DFT results

At the GGA-PBEsol level, RaPtCl6 (R-3m, no. 166) ((0001) biaxial strain, ε = -0.75%) shows a photon energy at which the absorption coefficient reaches 10 μm⁻¹ of 2.311 eV, a reflectance (589 nm) of 23.67 %, a refractive index at a wavelength of 589 nm of 2.875, an extinction coefficient κ (λ = 589 nm) of 0.228, a refractive index at a wavelength of 193 nm of 1.886 and an extinction coefficient κ (λ = 193 nm) of 0.363.
According to TM, MgAl2PbO6 (P-3m1, no. 164) has a reflectance (589 nm) of 9.414 %, a refractive index at a wavelength of 589 nm of 1.859, an extinction coefficient κ (λ = 589 nm) of 0.185, a refractive index at a wavelength of 193 nm of 2.207 and an extinction coefficient κ (λ = 193 nm) of 0.547.
According to HISS, Ta5Re3 (P4/mmm, no. 123) has a theoretical VBM–CBM gap of 0.0 eV.
At the r2SCAN+rVV10 level, YTiTa2O8 (P2, no. 3) shows a net magnetization of 0.1 μ_B/atom.
At the PET-OMAD-S+D3(BJ) (machine-learned potential) level, Rb3Cl2Br (P-3m1, no. 164) shows a G_Hill of 8.54 GPa, a Young's modulus (Voigt–Reuss–Hill average) of 22.15 GPa, a C11 of 29.48 GPa, a C12 of 9.91 GPa, a C13 of 15.43 GPa and a C33 of 23.57 GPa.
At the GGA-PBEsol level, a 2D sheet of ScAlCl6 (biaxially strained in plane by +3%) shows an effective mass of electrons of 1.54 m_0.
At the GGA-PBEsol level, ScNi3B2 (P6/mmm, no. 191) shows a lowest ω_opt(Γ) (< 0 if imaginary) of 153.5 cm^-1.
At the r²SCAN level, CrMoRu6 (P-6m2, no. 187) shows a cell parameter a of 5.415 Å, a c-axis length of 4.263 Å, a D_calc of 11.57 g cm⁻³, a mean distance to the closest neighbouring atom of 2.634 Å, a minimum distance from Mo to its nearest neighbors of 2.649 Å and a maximum first-shell bond length around molybdenum of 2.708 Å.
At the GGA-PBEsol level, LaCoH5 (Immm) (at 6 GPa) shows a density of states N(E) averaged over approximately E_F ± 0.2 eV of 0.110 states/eV per atom.
At the GGA-PBEsol level, Sc2Cu6Ge (C2/m, no. 12) shows a mean atomic volume of 14 Å^3/atom.
According to GGA-PBEsol, coesite (SiO2) (C2/c, no. 15) has an effective mass of electrons of 0.47 m_0. In experiments on SiO2 (amorphous), the electron mass is 0.5 m_e (film, tunnelling effective mass, thermally grown thin oxide, Fowler-Nordheim tunnelling).
According to MVS, MnCo (Pm-3m, no. 221) has a density of states N(E) averaged over approximately E_F ± 0.2 eV of 1.131 states/eV per atom, an average electron speed at the Fermi level of 2.876 10⁵ m/s, a near-E_F spin polarization of -24.44 % and a largest local magnetic moment (spin contribution) of 3.308 μ_B.